- α-cristobalite SiO2(101) with 4.9 single silanols per nm², band of the torsion of OH bonded to Si (mixed with the rock of CH3 bonded to N; the higher in wavenumber of 2 such; one mode per cell) at the reacting site after the step Al-O-H* + Hf(NMe2)4 → Al-O-Hf(NMe2)3* + HNMe2 (earlier: AlMe3 monomer binds at O-H and loses Me as CH4, then H2O replaces the grafted group's Me with OH, releasing CH4 (twice)), 1.6 nm² cell: r2SCAN+rVV10 (remark: not checked against measurements; the product may have lower forms) infrared intensity (per cell, field normal to the surface) 4.6 km/mol